{"compound": "Sr5OS4", "space_group": "I4", "method": "r2SCAN+rVV10 and r2SCAN", "Raman shift of the strongest line [cm⁻¹]": 114, "percentage of the total Raman spectral area in the strongest line": 16, "Raman efficiency dS/dΩ of the most intense line [×10⁻⁹ per cm per sr]": 9.2, "combined scattering efficiency of all Raman-active modes [×10⁻⁹ per cm per sr]": 56, "orientationally averaged clamped-ion permittivity": 4.19}
{"compound": "AgAuF6", "space_group": "P312", "method": "DFT-r2SCAN", "Raman shift of the strongest line [cm⁻¹]": 470, "percentage of the total Raman spectral area in the strongest line": 34, "Raman efficiency dS/dΩ of the most intense line [×10⁻⁹ per cm per sr]": 310000, "combined scattering efficiency of all Raman-active modes [×10⁻⁹ per cm per sr]": 920000, "orientationally averaged clamped-ion permittivity": 9.43}
{"compound": "ordered CdTe0.5S0.5", "space_group": "I-42d", "method": "r2SCAN+rVV10 and r2SCAN", "Raman shift of the strongest line [cm⁻¹]": 125, "percentage of the total Raman spectral area in the strongest line": 46, "Raman efficiency dS/dΩ of the most intense line [×10⁻⁹ per cm per sr]": 500, "combined scattering efficiency of all Raman-active modes [×10⁻⁹ per cm per sr]": 1100, "orientationally averaged clamped-ion permittivity": 6.61}
{"compound": "ZnSiSb2", "space_group": "I-42d", "method": "r2SCAN+rVV10 and r2SCAN", "Raman shift of the strongest line [cm⁻¹]": 90, "percentage of the total Raman spectral area in the strongest line": 26, "Raman efficiency dS/dΩ of the most intense line [×10⁻⁹ per cm per sr]": 6800, "combined scattering efficiency of all Raman-active modes [×10⁻⁹ per cm per sr]": 26000, "orientationally averaged clamped-ion permittivity": 14.19}
{"compound": "BiAuS2", "space_group": "R-3m", "method": "r2SCAN+rVV10 and r2SCAN", "Raman shift of the strongest line [cm⁻¹]": 398, "percentage of the total Raman spectral area in the strongest line": 99, "Raman efficiency dS/dΩ of the most intense line [×10⁻⁹ per cm per sr]": 5700, "combined scattering efficiency of all Raman-active modes [×10⁻⁹ per cm per sr]": 5800, "orientationally averaged clamped-ion permittivity": 8.83}
{"compound": "Zr2NiRuBi2", "space_group": "I-42d", "method": "DFT-r2SCAN", "Raman shift of the strongest line [cm⁻¹]": 207, "percentage of the total Raman spectral area in the strongest line": 29, "Raman efficiency dS/dΩ of the most intense line [×10⁻⁹ per cm per sr]": 5800, "combined scattering efficiency of all Raman-active modes [×10⁻⁹ per cm per sr]": 20000, "orientationally averaged clamped-ion permittivity": 19.60}
{"compound": "Ti2Pt2AlSb", "space_group": "I-42d", "method": "DFT-r2SCAN", "Raman shift of the strongest line [cm⁻¹]": 253, "percentage of the total Raman spectral area in the strongest line": 33, "Raman efficiency dS/dΩ of the most intense line [×10⁻⁹ per cm per sr]": 5700, "combined scattering efficiency of all Raman-active modes [×10⁻⁹ per cm per sr]": 17000, "orientationally averaged clamped-ion permittivity": 18.26}
{"compound": "BaSi2P2", "space_group": "P42mc", "method": "DFT-r2SCAN", "Raman shift of the strongest line [cm⁻¹]": 275, "percentage of the total Raman spectral area in the strongest line": 20, "Raman efficiency dS/dΩ of the most intense line [×10⁻⁹ per cm per sr]": 1300, "combined scattering efficiency of all Raman-active modes [×10⁻⁹ per cm per sr]": 6600, "orientationally averaged clamped-ion permittivity": 9.70}
{"compound": "MgZnTeSe", "space_group": "R3m", "method": "r2SCAN+rVV10 and r2SCAN", "Raman shift of the strongest line [cm⁻¹]": 146, "percentage of the total Raman spectral area in the strongest line": 63, "Raman efficiency dS/dΩ of the most intense line [×10⁻⁹ per cm per sr]": 46, "combined scattering efficiency of all Raman-active modes [×10⁻⁹ per cm per sr]": 72, "orientationally averaged clamped-ion permittivity": 5.83}
{"compound": "InSe3", "space_group": "P1", "method": "r2SCAN+rVV10 and r2SCAN", "Raman shift of the strongest line [cm⁻¹]": 207, "percentage of the total Raman spectral area in the strongest line": 17, "Raman efficiency dS/dΩ of the most intense line [×10⁻⁹ per cm per sr]": 15000, "combined scattering efficiency of all Raman-active modes [×10⁻⁹ per cm per sr]": 91000, "orientationally averaged clamped-ion permittivity": 8.53}
{"compound": "AgC5O3NH4S", "space_group": "C2", "method": "r2SCAN+rVV10 and r2SCAN", "Raman shift of the strongest line [cm⁻¹]": 1136, "percentage of the total Raman spectral area in the strongest line": 12, "Raman efficiency dS/dΩ of the most intense line [×10⁻⁹ per cm per sr]": 150, "combined scattering efficiency of all Raman-active modes [×10⁻⁹ per cm per sr]": 1300, "orientationally averaged clamped-ion permittivity": 3.20}
{"compound": "ordered AgAlTe1.5Se0.5", "space_group": "C2", "method": "r2SCAN+rVV10 and r2SCAN", "Raman shift of the strongest line [cm⁻¹]": 152, "percentage of the total Raman spectral area in the strongest line": 31, "Raman efficiency dS/dΩ of the most intense line [×10⁻⁹ per cm per sr]": 1100, "combined scattering efficiency of all Raman-active modes [×10⁻⁹ per cm per sr]": 3700, "orientationally averaged clamped-ion permittivity": 7.27}